Calculated properties

tetragonal VW2Si6 (space group I4/mmm), (110)-oriented surface, slab thickness = 4.5 Å; r2SCAN; surface formation energy: 2.28 J m-2
monoclinic Ba2Al (space group C2/m), (110)-oriented surface, slab thickness = 8.8 Å; r2SCAN+rVV10 (remark: doubtful: a label or description may not fit the structure that was computed); work function Φ: 2.32 eV
rhombohedral Ba5La3S8 (space group R-3m), Sr replacing Ba (site 2 of 3), 1 of 10 replaced; WC (remark: doubtful: it includes the strain energy of another functional's geometry); substitutional energy: -0.22 eV
monoclinic Ba5SrS4O2 (space group C2/m); HSE06; formation enthalpy: -2.30 eV atom⁻¹
hexagonal InGaSTe (space group P-6m2), Sb replacing Te, 1 of 8 replaced; r2SCAN+D3(BJ) (remark: doubtful: the moment doesn't fit the electron count, so bands are partly filled on this k-mesh); net spin magnetisation per cell: 0.667 μB; largest atomic spin magnetic moment: 0.212 μB
Rb2Te5 (space group C2/m), (110) surface, 20.2 Å film; rMS-RPBEl; computed min. direct gap: 1.061 eV
ZrVN2 (space group I41/amd), Cr substituting for V, 1 in 8; PBEsol (remark: not the ground state); density of electronic states g(E) within roughly 0.4 eV on either side of the Fermi level: 0.646 states/eV per atom; spin polarization near EF: 34.04 %; net spin magnetisation per cell: 9.892 μB; largest atomic spin magnetic moment: 2.233 μB
Ba3Ag2Sn2, (001) film, about 8 Å thick (on the ordered crystal's own axes), with Si for the outermost Sn; PBEsol; mean NN distance: 2.811 Å; thickness d from the bottommost to the topmost atom: 5.631 Å; substituent–host NN distance in the slab: 2.386 Å
cubic Cs2BiF6 (space group Fm-3m), (111)-oriented surface, slab thickness = 5.4 Å; r2SCAN+SOC (remark: doubtful: the average over energy may be far from the value at the Fermi level itself, and can even change the other way); density of electronic states g(E) within roughly 0.2 eV on either side of the Fermi level: 0.551 states/eV per atom
monoclinic Al3TeSe3 (space group Pm); rev-vdW-DF2; average distance between Se and its 3 nearest neighbours: 2.557 Å; average distance between Te and its 3 nearest neighbours: 2.724 Å
monoclinic BaPdBiSb (space group P21/m), neutral missing Ba atom, 32-atom cell, chemical potentials of the pure elements; PBEsol; formation energy: 3.50 eV
tetragonal Pt8Ni (space group I4/mmm), (100)-oriented surface, slab thickness = 12.3 Å; HSE06; density of electronic states g(E) within roughly 0.2 eV on either side of the Fermi level: 0.589 states/eV per atom; spin polarization near EF: -16.83 %; largest atomic spin magnetic moment: 1.521 μB